Computed values

crystal  space group  case  method  remark  result
GeMnNiPt  F-43m, no. 216  -  MACE-MPA-0 (machine-learned potential)  -  lowest optical-branch frequency at the BZ center (negative for an imaginary mode) 99.81 cm-1
Ba2In2O5  Ima2  +1% uniaxial strain along [100]  DFT-PBEsol  -  strain energy 0.418 meV atom⁻¹; uniaxial stress (tension positive) 0.876 GPa
In2Si2O7  C2/m  -  GW (G0W0@PBE)  -  computed lowest direct band-gap energy E_dir 5.017 eV
Na4SSe  P4/mmm, no. 123  +1% biaxial strain in the (001) plane  DFT-PBEsol  -  ε_zz (z normal to the (001) plane) -0.619 %
AlB5N6  P-6m2, no. 187  at 1 GPa  PBE+D3(BJ)  -  mean atomic volume 10 Å^3/atom
Ba2ScTaO6  P4/mmm  -  SevenNet-l3i5 (machine-learned potential)  without LO-TO splitting  highest optical phonon frequency at Γ 716 cm-1
MgO  -  +1.6% biaxial strain in the (001) plane  DFT (LDA)  -  electron effective mass 0.34 m_e
Ag2GeO4Pb  Ama2, no. 40  -  DFT-PBEsol  -  hole conductivity effective mass (directional harmonic mean) 2.543 m_e